DFT results

r2SCAN+rVV10 run on koettigite (Zn₃(AsO₄)₂·8H₂O) finished: band-gap shift per unit pressure = 36.9 meV/GPa, theoretical volume deformation potential of the band gap aV = -1.74 eV, theoretical volume deformation potential of the minimum direct band gap = -2.45 eV, bulk modulus (K) = 47.1 GPa
DFT (r2SCAN) run on MgZr2Al2 [P4/mbm] finished: distance between nearest aluminum atoms = 2.52 Å, Zr–Al nearest-neighbor distance = 2.82 Å, Mg–Al nearest-neighbor distance = 2.91 Å